First-principles data

HSE06 run on InGaZnO4 (indium gallium zinc oxide) (P2/m), Vac_Ga–W_In center, Ga and Zn ordered in rows, charge +2, spin 1, on the In site with 6 O at a mean 2.19 Å, about C1 symmetry, nucleus: O with 2 Ga at 1.89 to 2.17 Å and 2 Zn at 1.98 to 1.99 Å, 4.27 Å from the atom with the most spin (remark: the sign means little, as η is near 1) finished: quadrupole coupling eQVzz/h of ¹⁷O = 2.83 MHz, field-gradient asymmetry η = 0.96
PBEsol on HSE06 geometries run on alpha-quartz SiO2 (P3221), interstitial C, charge -1, spin 1/2, about C1 symmetry, nucleus: O with 1 C at 1.33 Å and 1 Si at 1.84 Å, part of the defect, 1.33 Å from the atom with the most spin (remark: the sign means little, as η is near 1) finished: quadrupole coupling eQVzz/h of ¹⁷O = -8.80 MHz
r2SCAN on HSE06 geometries run on ZnO (zinc monoxide), point defect Vac_Zn, charge +1, spin 3/2, about C3v symmetry, nucleus: O with 4 Zn at 1.95 to 1.98 Å, 3.04 Å from the atom with the most spin, mean of 6 alike finished: quadrupole coupling eQVzz/h of ¹⁷O = -0.63 MHz, net spin on the atom (in its Voronoi cell) = 0.042 electrons
HSE06 run on monoclinic ZrO2 (P21/c), vacancy of O next to a vacancy of Zr, charge -3, spin 1/2, on the O site with 3 Zr at a mean 2.09 Å, about C1 symmetry, nucleus: O with 4 Zr at 2.12 to 2.28 Å, 4.93 Å from the atom with the most spin (remark: the sign means little, as η is near 1) finished: quadrupole coupling eQVzz/h of ¹⁷O = -0.80 MHz, field-gradient asymmetry η = 0.90
r2SCAN on HSE06 geometries run on monoclinic HfO2 (P21/c), interstitial Co, charge +1, spin 1, about Ci symmetry, nucleus: O with 1 Co at 2.00 Å and 3 Hf at 2.09 to 2.17 Å, 2.0 Å from the atom with the most spin, mean of 2 alike finished: quadrupole coupling eQVzz/h of ¹⁷O = -1.88 MHz, net spin on the atom (in its Voronoi cell) = 0.036 electrons
r2SCAN on HSE06 geometries run on α-aluminum(III) oxide (R-3c), point defect C_Al, charge +2, spin 1/2, about C1 symmetry, nucleus: O with 3 Al at 1.86 to 2.02 Å, with the most spin finished: quadrupole coupling eQVzz/h of ¹⁷O = -10.4 MHz, net spin on the atom (in its Voronoi cell) = 0.667 electrons
r2SCAN on HSE06 geometries run on zircon-type hafnium(IV) silicate, point defect Al_Si, charge +1, spin 1, about C2 symmetry, nucleus: O with 1 Si at 1.63 Å and 2 Hf at 2.13 to 2.27 Å, 2.79 Å from the atom with the most spin, mean of 2 alike (remark: a lower, rearranged state exists) finished: quadrupole coupling eQVzz/h of ¹⁷O = -2.30 MHz, net spin on the atom (in its Voronoi cell) = 0.036 electrons
DD-PBE0 on HSE06 geometries run on c-diindium trioxide, point defect Vac_In, charge +1, spin 1, on the In site with 6 O at a mean 2.19 Å, about C1 symmetry, nucleus: O with 1 O at 1.31 Å and 1 In at 2.47 Å, 3.66 Å from the atom with the most spin, mean of 2 alike (remark: a lower, rearranged state exists; the state is in doubt; the sign means little, as η is near 1) finished: quadrupole coupling eQVzz/h of ¹⁷O = -14.0 MHz
PBEsol on HSE06 geometries run on monoclinic gallium sesquioxide, point defect Cr_Ga, charge +2, spin 1/2, on the Ga site with 4 O at a mean 1.84 Å, about Cs symmetry, nucleus: O with 1 Cr at 1.71 Å and 2 Ga at 1.92 to 2.13 Å, 1.71 Å from the atom with the most spin, mean of 2 alike (remark: the sign means little, as η is near 1) finished: quadrupole coupling eQVzz/h of ¹⁷O = 2.88 MHz